DFT results

Ge(100)-p(2×2) (clean, buckled dimers), intact adsorbed PH3, adsorption density 0.78 nm⁻² by r2SCAN on r2SCAN+rVV10 geometries -> adsorption-induced vacuum level shift ΔE_vac (relative to the surface without adsorbate) -0.64 eV
hexagonal La2O3 (P-3m1), Cu on La's site, net spin 0 μB at charge 0 and 1 μB at charge -1 by DD-r2SCAN (remark: it has rearranged away from the named sites; such barriers missed their lab check, and real ones can be far lower) -> electron capture barrier Eb (classical, CCD, initial charge state q = 0) 1.74 eV, Marcus barrier for electron capture in charge state 0 1.62 eV
extra H atom at an interstitial site near the amorphous HfO2/amorphous SiO2 interface, 4.0 Å inside a-HfO2 from interface 1, coordinated by 1 O (q = +2) or 3 Hf (q = -1) by HSE06 (remark: one site in one model; its depth differs with its charge) -> net spin moment of the cell at charge -1 0.00 μ_B, length of the shortest bond formed by the H atom, with Hf, charge state -1 1.969 angstrom, Q(H) from IAO analysis, charge state -1 -0.25 e
monoclinic ZrO2 (P21/c), Si(Zr)–v(O) center, charge +1, spin 1/2, on the O site with 3 Zr at a mean 2.09 Å, about C1 symmetry, nucleus: O with 4 Zr at 2.16 to 2.35 Å, 5.96 Å from the atom with the most spin by r2SCAN on HSE06 geometries (remark: this charge is never the stable one) -> ¹⁷O NQCC -1.17 MHz, integrated spin magnetization in the atom's Voronoi volume 0.013 electrons